Calculated properties

When Zn<sub>3</sub>BeTe<sub>4</sub> in I-42m is calculated with r2SCAN and r2SCAN+rVV10, the optical dielectric constant is 7.60, the ionic contribution to the dielectric constant is 2.27, the refractive index n is 2.76, the birefringence Δn is 0.010, the reflectance in the transparent region below the gap is 0.219 and the high-frequency polarizability α<sub>∞</sub> is 34.9 Å³ per formula unit.